hybrid DFT (HSE06) predicts that a Ga atom (bonded to 4 O at 1.85 to 1.89 Å and 1 F at 2.17 Å; bonded to the added F; 3.6 Å into the amorphous In3GaZn2O8 from the interface) at an O vacancy with added F (charge +1; 2.8 Å into the amorphous In3GaZn2O8 from the interface) in a stack of amorphous HfO2 on amorphous In3GaZn2O8 (remark: one small model of the interface) has a ground-state intrinsic atomic orbital (IAO) charge on the gallium atom of 1.08 e.